Formula	Symmetry	System	Theory	Remark	Result
Mg2YGe2	I4/mmm	-	WC	-	density of states within about 0.4 eV of the Fermi level 0.411 states/eV per atom
PtNiFe2V	P2/m	(1+1) SL	vdW-DF2	doubtful	density of states within about 0.4 eV of the Fermi level 1.211 states/eV per atom; spin polarisation near the Fermi level -15.64 %; largest spin moment on one atom 2.083 μB
MnAsTe2	R-3m	1 + 1 superlattice	WC	-	density of states within about 0.4 eV of the Fermi level 0.858 states/eV per atom; spin polarisation near the Fermi level -51.74 %; largest spin moment on one atom 3.897 μB
Al3Ni2	I4/mmm	-	PBEsol	-	density of states within about 0.4 eV of the Fermi level 0.283 states/eV per atom
Pd2Nb	Immm	-	WC	-	density of states within about 0.4 eV of the Fermi level 0.629 states/eV per atom
rutile WO2	-	-	SCAN	-	density of states within about 0.4 eV of the Fermi level 0.291 states/eV per atom
MnP-type NiSi	Pnma	-	HSEsol	-	density of states within about 0.4 eV of the Fermi level 0.185 states/eV per atom
La2CoPdGe4Si2	P4mm	2 + 2 superlattice	HISS+SOC	-	density of states within about 0.4 eV of the Fermi level 0.250 states/eV per atom
Rh2IrCoMo2Ta2	Pmmm	(1+1) SL	r2SCAN	-	density of states within about 0.4 eV of the Fermi level 0.770 states/eV per atom
ordered PtPdSi0.5Ge0.5	P4mm	(1+1) SL	SCAN	-	density of states within about 0.4 eV of the Fermi level 0.207 states/eV per atom
LuY	P-6m2	(1+1) SL	PBEsol	-	density of states within about 0.4 eV of the Fermi level 1.568 states/eV per atom
Zr4Ta2BiSb	P4/mmm	2 + 2 superlattice	OFR2	-	density of states within about 0.4 eV of the Fermi level 0.662 states/eV per atom